Calculated properties

GGA-PBEsol gives B11 ZrAg in P4/nmm a density of states within about 0.2 eV of the Fermi level of 0.556 states/eV per atom, a mean Fermi velocity of 5.025 10⁵ m/s, a Drude plasma energy (mean over directions) of 4.635 eV, a Drude plasma energy (in the basal plane) of 4.746 eV, a Drude plasma energy (along c) of 4.402 eV and a resistivity times mean free path, ρλ (mean over directions) of 12.48 10⁻¹⁶ Ω m².